| formula | space group | system | method | remark | result |
|---|---|---|---|---|---|
| CdHg3Se2Te2 | Pm | -3.6% biaxial strain in the (001) plane, other dimensions held | MACE-MPA-0 (machine-learned potential) | - | energy relative to the unstrained cell 25.25 meV/atom; mean in-plane stress, positive in tension -3.538 GPa |
| tetragonal MnFe2Ni2 | P4/mmm, No. 123 | uniaxial [001] strain of -2.25% | MEAM (force field) | - | energy relative to the unstrained cell 3.158 meV/atom; uniaxial stress, positive in tension -3.747 GPa |
| Pb3Sn2S2Se3 | R3m | -1.5% biaxial strain in the (001) plane | GGA-PBE | - | energy relative to the unstrained cell 3.606 meV/atom; mean in-plane stress, positive in tension -1.153 GPa |
| rhombohedral ScInN2 | R-3m, No. 166 | (0001)-plane biaxial strain: +2%, cell clamped out of plane | PET-OMAD-S (machine-learned potential) | - | energy relative to the unstrained cell 12.95 meV/atom; mean in-plane stress, positive in tension 8.518 GPa |
| HfSSe | R3m | +2% uniaxial strain along [1-100], other dimensions held | PET-MAD-S 1.6 (machine-learned potential) | - | energy relative to the unstrained cell 2.438 meV/atom; uniaxial stress, positive in tension 1.625 GPa |
| rhombohedral HgZnSSe | R3m, No. 160 | ε = +2% along [0001], all other strain components zero | Stillinger-Weber (force field) | - | energy relative to the unstrained cell 3.474 meV/atom; uniaxial stress, positive in tension 2.291 GPa |
| epsilon-Fe | - | shear strain of +3.38% between the [1-100] and [11-20] directions | PET-OMat-S (machine-learned potential) | - | energy relative to the unstrained cell 5.067 meV/atom; shear stress 4.685 GPa |
| Ti2WNiSi4 | Pm | -2.4% biaxial strain in the (001) plane | PET-OMat-S (machine-learned potential) | - | energy relative to the unstrained cell 11.97 meV/atom; mean in-plane stress, positive in tension -6.152 GPa |
| trigonal Bi6TeSe5 | P3m1, No. 156 | (0001)-plane biaxial strain: +2%, cell clamped out of plane | GFN1-xTB (tight binding) | - | energy relative to the unstrained cell 8.484 meV/atom; mean in-plane stress, positive in tension 2.270 GPa |
| SnSi7Ge8 | Pm | +2% biaxial strain in the (100) plane | GGA-PBEsol | - | energy relative to the unstrained cell 8.084 meV/atom; mean in-plane stress, positive in tension 2.943 GPa |
| tetragonal Fe2Si3 | P-4c2, No. 116 | uniaxial [100] strain of +0.75% | PET-OMAD-S (machine-learned potential) | doubtful | energy relative to the unstrained cell -0.604 meV/atom; uniaxial stress, positive in tension 1.313 GPa |
| TiCuAl2 | Imm2 | +1.5% uniaxial strain along [010] | EAM (force field) | doubtful: it relaxed to a cell whose proportions differ from the given one's by over 8% | energy relative to the unstrained cell 1.290 meV/atom; uniaxial stress, positive in tension 1.737 GPa |